r²SCAN predicts that a neutral Al vacancy in Ga2AlAs3 (P21) (24-atom cell, from the pure elements) has a formation enthalpy of 4.1 eV. GGA-PBEsol predicts that a neutral Hf vacancy (VHf) in a sheet of HfSnS2Se2 (36-atom cell, chemical potentials of the pure elements) has a formation enthalpy of 5.7 eV. r²SCAN predicts that a neutral As vacancy (VAs) (site 4 of 6) in AlB5As6 (Pm, #6) (24-atom cell, chemical potentials of the pure elements) (remark: doubtful: it includes the strain energy of another functional's geometry) has a formation enthalpy of 2.4 eV. GGA-PBE predicts that neutral Al on the Ga site (AlGa) in ordered Ga0.5Al0.5Sb (R3m, #160) (28-atom cell, chemical potentials of the pure elements) has a formation enthalpy of 0.0 eV. r²SCAN gives a neutral W vacancy (next to 3 S and 3 Se) in W2S3Se (P-3m1) (36-atom cell, from the pure elements) (remark: doubtful: it includes the strain energy of another functional's geometry) a formation enthalpy of 5.4 eV. GGA-PBE gives a neutral Nb vacancy (VNb) in C11b niobium disilicide (supercell size: 27 atoms, chemical potential limit: Si-rich) (remark: doubtful: it includes the strain energy of another functional's geometry) a formation enthalpy of 3.2 eV. r²SCAN predicts that a neutral S vacancy (VS) in ordered PbS0.5Se0.5 (R-3m, #166) (28-atom cell, chemical potentials of the pure elements) (remark: doubtful) has a formation enthalpy of 2.3 eV. PET-OMat-S (machine-learned potential) predicts that a neutral Cu interstitial (Cu_i) in zincite (zinc(II) oxide) (supercell size: 36 atoms, chemical potential limit: Zn-rich) has a formation enthalpy of 3.3 eV. GGA-PBEsol predicts that a neutral Si-on-Ti antisite in Ti2SiGe (C2/m) (28-atom cell, from the pure elements) (remark: doubtful: the cell's symmetry or starting geometry may have kept it from a lower structure) has a formation enthalpy of 1.2 eV. MACE-MPA-0 (machine-learned potential) predicts that a neutral Pt vacancy (VPt) in a sheet of PtSe2 (platinum(IV) selenide) (supercell size: 36 atoms, chemical potential limit: Pt-rich) has a formation enthalpy of 3.3 eV. GGA-PBEsol gives a neutral S vacancy (next to 3 Hg and 1 Zn) in HgZnS2 (Cm) (under +0.5% of biaxial strain in the (10-10) plane (on the ordered crystal's own axes), 32-atom cell, from the pure elements) a formation enthalpy of 0.8 eV. PW91 gives a neutral Sb vacancy (VSb) (site 1 of 4) in GaAl6Sb7 (I-4m2, #119) (28-atom cell, chemical potentials of the pure elements) (remark: doubtful: it includes the strain energy of another functional's geometry) a formation enthalpy of 2.4 eV. GGA-PBEsol predicts that a neutral O vacancy (VO) (next to 2 Ti and 1 W) in NbWTi2O8 (Cmmm, #65) (24-atom cell, chemical potentials of the pure elements) has a formation enthalpy of 5.9 eV. GGA-PBEsol predicts that neutral Ga on the P site (GaP) in 3C-gallium(III) phosphide (supercell size: 32 atoms, chemical potential limit: Ga-rich) has a formation enthalpy of 1.9 eV. PBE+rVV10L predicts that a neutral Cu vacancy in InCu3O2 (R-3m) (24-atom cell, from the pure elements) (remark: doubtful: it includes the strain energy of another functional's geometry) has a formation enthalpy of 0.0 eV. RPBE+D3 predicts that a neutral N vacancy (VN) (site 3 of 3) in GaAl5N6 (P31m, #157) (36-atom cell, chemical potentials of the pure elements) (remark: doubtful: it includes the strain energy of another functional's geometry) has a formation enthalpy of 5.1 eV. MACE-MPA-0 (machine-learned potential) predicts that a neutral H interstitial in CoNiSi4 (R-3m) (24-atom cell, from the pure elements) has a formation enthalpy of 1.1 eV. r²SCAN gives a neutral Ni vacancy (VNi) (14-fold site) in Ni6TlAlN2 (P4/mmm, #123) (40-atom cell, chemical potentials of the pure elements) (remark: doubtful: it includes the strain energy of another functional's geometry) a formation enthalpy of 0.6 eV. r2SCAN+D3(BJ) predicts that a neutral C interstitial (C_i) in La2C3 (dilanthanum tricarbide) (I-43d, #220) (supercell size: 40 atoms, chemical potential limit: La-rich) has a formation enthalpy of 3.1 eV. rSCAN predicts that a neutral H interstitial in scheelite-type LuVO4 (I41/a) (24-atom cell, from the pure elements) (remark: doubtful: it includes the strain energy of another functional's geometry) has a formation enthalpy of 0.4 eV. PET-MAD-S 1.6+D3(BJ) (machine-learned potential) gives a neutral S vacancy (VS) (site 1 of 3) in ordered SnS1.5Se0.5 (P3m1, #156) (24-atom cell, chemical potentials of the pure elements) a formation enthalpy of 2.2 eV. SevenNet-0+D3(BJ) (machine-learned potential) gives a neutral As vacancy (VAs) (next to 3 Al and 1 In) in InAlPAs (R3m, #160) (32-atom cell, chemical potentials of the pure elements) a formation enthalpy of 2.9 eV. GGA-PBE gives a neutral N interstitial (N_i) in hexagonal close-packed zirconium (36-atom cell, chemical potentials of the pure elements) a formation enthalpy of -3.7 eV. GGA-PBE predicts that neutral As on the P site (AsP) (site 1 of 3) in ordered NbAs0.5P0.5 (Cm, #8) (36-atom cell, chemical potentials of the pure elements) has a formation enthalpy of 0.7 eV.